First-principles data

formula  space group  functional  formation energy per atom [eV per atom]
tetragonal ZnAl2Te4  I-42m, #121  DFT-HSE06  -0.60